DFT results

| Crystal | System | Functional | Remark | Result |
|---|---|---|---|---|
| α-Al₂O₃ (surface orientation (0001), no adsorbates) | ordered monolayer of the phosphonic acid C4H11O3P (R-PO(OH)2 → RPO3H* + H*, R = butyl, H* on a surface anion), grafting density 5.11 molecules/nm², 1 per simulation cell | optB88-vdW on rev-vdW-DF2 geometries | not checked against measurements; protons moved, so the layer isn't quite the equation's product; includes a rearrangement of the surface | SAM formation energy per molecule vs the unfunctionalized surface and gas-phase precursor (negative if exothermic) -3.97 eV |
| pristine Ag(111) | ordered monolayer of the phosphonic acid C10H6F17O3P (R-PO(OH)2 → RPO3H* + ½ H2, R = 1H,1H,2H,2H-perfluorodecyl), grafting density 2.32 molecules/nm², 1 per simulation cell | r2SCAN+rVV10 on rev-vdW-DF2 geometries | not checked against measurements | SAM formation energy per molecule vs the unfunctionalized surface and gas-phase precursor (negative if exothermic) -2.07 eV; Φ_bare 4.53 eV |
| clean Cu₂O(111) surface | ordered monolayer of the sulfonic acid C6H6O3S (R-SO3H → RSO3* + H*, R = phenyl, H* on a surface anion), grafting density 4.84 molecules/nm², 3 per simulation cell | optB88-vdW on rev-vdW-DF2 geometries | not checked against measurements; a non-stoichiometric surface may be more stable; not every molecule is bonded to the surface; protons moved, so the layer isn't quite the equation's product; includes a rearrangement of the surface | SAM formation energy per molecule vs the unfunctionalized surface and gas-phase precursor (negative if exothermic) -2.05 eV |
| pristine Cu(111) | ordered monolayer of the phosphonic acid C6H7O3P (R-PO(OH)2 → RPO3* + H2, R = phenyl), grafting density 5.21 molecules/nm², 2 per simulation cell | r2SCAN+rVV10 on rev-vdW-DF2 geometries | not checked against measurements; includes a rearrangement of the surface; without spin, though the layer may be magnetic | SAM formation energy per molecule vs the unfunctionalized surface and gas-phase precursor (negative if exothermic) -0.51 eV |